DFT results

When barium tellurite in P21/m, #11 is calculated with r2SCAN meta-GGA, the formation energy is -2.2 eV/atom.